{"formula": "GaInSbAs", "sg": "P1", "xc": "TASK", "lowest photon energy hν with α ≥ 10 μm⁻¹ [eV]": 1.969, "reflectance at 589 nm [%]": 33.84, "refractive index at 589 nm": 3.685, "optical constant k at λ = 589 nm": 0.574, "refractive index at 193 nm": 1.386, "optical constant k at λ = 193 nm": 2.435}
{"formula": "CoIr₂Ru", "sg": "I4̄m2, tetragonal", "case": "neutral iridium vacancy (VIr) (site 1 of 2), 32-atom supercell", "xc": "BLYP", "electronic density of states near the Fermi level (within about 0.4 eV) [states/eV per atom]": 1.375, "total spin moment m_s of the cell [μ_B]": 0.004, "largest local spin magnetic moment μ_spin [μ_B]": 0.007}
{"formula": "MoSrF₆(1 1 0) slab", "sg": "I4/m, tetragonal", "case": "13.0 Å thick", "xc": "r2SCAN", "total magnetic moment per atom [μB/atom]": 0.25}
{"formula": "FeAl₉Ag₂Ti₄", "sg": "Cm, monoclinic", "case": "closely spaced impurity pair", "xc": "rMS-RPBEl", "electronic density of states near the Fermi level (within about 0.4 eV) [states/eV per atom]": 0.487, "spin polarisation near the Fermi level [%]": -4.60, "total spin moment m_s of the cell [μ_B]": 4.171, "largest local spin magnetic moment μ_spin [μ_B]": 2.466}